First-principles data

amorphous In-Ga oxide (In:Ga = 1:2), Ga atom (with a share of the trapped electrons; neighbours O at 1.87, 1.97 and 2.11 Å; nearest metal In at 2.64 Å; 1.78 Å from the defect) at an O vacancy (charge 0; the missing O was bonded to 2 In and 1 Ga; nearest metals In at 1.6 Å, Ga at 1.8 Å, In at 2.7 Å, Ga at 3.0 Å and Ga at 3.3 Å) by r2SCAN (remark: such values missed their lab check; a learned potential made the glass) -> ⁷¹Ga quadrupole coupling constant (C_Q) -34.8 MHz, asymmetry η_Q of the quadrupole coupling tensor 0.35
ordered ZnSe0.25S0.75 (P-43m), Ta in an interstitial position, an ordered alloy by r²SCAN with HSE06 band edges (remark: a lower state may be missing; such peaks were too low in GaN) -> photoluminescence peak energy for radiative recombination of a valence-band hole with the defect in charge state +1 1.24 eV
diamond cubic Si (Fd-3m), B on Si's site next to interstitial Mn, net spin 5 μB at charge +1 and 4 μB at charge 0 by r2SCAN (remark: such values missed their lab check) -> structural relaxation energy of the q = +1 state from the atomic positions of the q = 0 state 0.07 eV, S_HR in charge state +1, from the geometry of charge state 0 2.5, effective phonon energy ħΩ in charge state +1, along the +1/0 configuration coordinate 27 meV, structural relaxation energy of the q = 0 state from the atomic positions of the q = +1 state 0.06 eV, S_HR in charge state 0, from the geometry of charge state +1 2.3, effective phonon energy ħΩ in charge state 0, along the +1/0 configuration coordinate 27 meV
dissociation of adsorbed HCOOH into HCOO* and H* on Ru(10-15) carrying 0.6 p-cymene per nm², 1.69 nm² cell, cymene: p-cymene by RPBE//rev-vdW-DF2 (remark: the search may have missed a lower arrangement of the layer; any barrier to entering the layer is left out) -> transition-state energy referenced to the vapour-phase reactant 0.22 eV